compound  system  functional  remark  result
freestanding (001)-oriented Hf0.5Zr0.5O2 thin film 6 cation layers thick, cut from the ferroelectric orthorhombic Pca2_1 phase  polar axis c, Hf and Zr in alternate planes, 1×2 cell, with 2 × (OH⁻ added on the positive face and H⁺ added on the negative face), doped with 1 N for O and 1 F for O per 53 Å² cell, dopants in the outermost cation layer at the polarization's negative face  r2SCAN+rVV10  not checked against measurements  ΔE_sol for host + HF + NH3 → N-doped host + H2O 0.126 eV per N
free-standing GeO2(110) thin film (rutile, P42/mnm, 6 cation layers)  2×1 cell, bare faces, 2 nitrogen in place of oxygen and 1 oxygen vacancy per 36 Å² cell, dopants in the second cation layer  r2SCAN on r2SCAN+rVV10 geometries  not checked against measurements  nitrogen incorporation energy with uptake of NH3 and release of H2O 2.305 eV per N; vacuum-level step change ΔΔE_vac (doped minus undoped, dopant side minus opposite side) -1.69 eV
a free-standing (001) film of 6 cation layers cut from polar orthorhombic (Pca21) HfO2  polar axis c, 1×2 cell, with 2 × (OH⁻ added on the positive face and H⁺ added on the negative face), doped with 2 N for O and 1 O vacancy per 52 Å² cell, dopants in the middle layers  one-shot HSE06 on r2SCAN+rVV10 orbitals and geometries  not checked against measurements; the doped film is only metastable; includes a rearrangement of a face  nitrogen incorporation energy with uptake of NH3 and release of H2O 2.782 eV per N